Computed values

compound  functional  remark  result
tetragonal Zr2Si(101)/cubic Xe(100)  r2SCAN+rVV10  this method failed a lab check: work of separation  work of separation 0.236 J/m²
P63/mmc Sm(0001) on P63mc GaN(0001)A  r2SCAN+rVV10  this method failed a lab check: work of separation  work of separation 3.48 J/m²
tetragonal LaOBr(001)/cubic Mg3NF3(100)  r2SCAN+rVV10  -  work of separation 0.403 J/m²; shortest distance across 2.78 Å; interface dipole -0.533 eV
rhombohedral LaAlO3(11-20)/orthorhombic ScAlO3(001)  r2SCAN+rVV10  -  work of separation 3.67 J/m²; shortest distance across 1.85 Å; interface dipole -0.283 eV